Simulation summary

| Compound | Symmetry | Method | Inelastic mean free path of electrons at 5 eV by G0W0 [nm] | Lifetime of holes at 2 eV by G0W0 [fs] | Inelastic mean free path of holes at 2 eV by G0W0 [nm] |
|---|---|---|---|---|---|
| rhombohedral Ni3Se2 | R32 | G0W0@r2SCAN | 1.5 | 3.0 | 0.3 |
| CuSn2As3 | Cc | G0W0@r2SCAN | 1.4 | 14.9 | 3.0 |
| Ag2 Cl3 | R-3c, #167 | G0W0@r2SCAN | 0.92 | 1.1 | 0.1 |